[SCAN] t-zirconium(IV) oxide, under +1.5% shear between [100] and [001]: E_strain = 0.247 meV atom⁻¹, tangential stress = 0.475 GPa
[HSE06] Cs3NaS (Pm-3m), in the unit cell of Cs3NaSe: calculated minimum vertical band gap = 0.914 eV
[vdW-DF-cx] Li2CrOF5 (Cm): largest local spin magnetic moment μ_spin = 0.985 Bohr magnetons
[PBEsol] gallium mononitride, under +1.5% shear between [0001] and [1-100]: calculated minimum vertical band gap = 1.873 eV [measured: unstrained GaN (wurtzite, P63mc): band gap = 3.4 eV (at Γ)]
[PET-OMat-S (machine-learned potential)] HfTa3Nb2Au2 (I4mm): atomic volume = 18.5 Å³/atom
[r²SCAN+SOC] Ti2TaC3 (Immm): electronic DOS in a window of about ±0.2 eV centered on the Fermi energy = 0.253 states/eV per atom
[LDA] MgAgZn2 (I-4m2): atomic volume = 15.1 Å³/atom
[PBEsol+U] Gd2Si2O7 (C2/m): total magnetic moment per atom = 1.27 μ_B/atom
[HISS] PbGe9 (I-4m2) (remark: doubtful): calculated minimum vertical band gap = 0.289 eV
[LDA] Al4Sb3As (R-3m) (remark: without LO-TO splitting): highest Γ-point phonon frequency = 281 cm-1
[PBEsol] TaVTi4Ga2 (I4/mmm), (001) in-plane biaxial strain of +1%: atomic volume = 15.5 Å³/atom
[vdW-DF2] RbKPdBr4 (Pmmm), external pressure of 6 GPa: atomic volume = 29.1 Å³/atom
[SevenNet-0 (machine-learned potential)] Zn2AlIn3O8 (R-3m): atomic volume = 12.4 Å³/atom
[LDA] Zn2Hg2SeTe3 (Pmm2): bulk modulus B0 = 53 GPa
[HSE06] InGa2P2Sb (Imm2): atomic volume = 24.7 Å³/atom
[r²SCAN0] γ-caesium lead triiodide, -1.6% uniaxial strain parallel to [100]: calculated minimum vertical band gap = 4.170 eV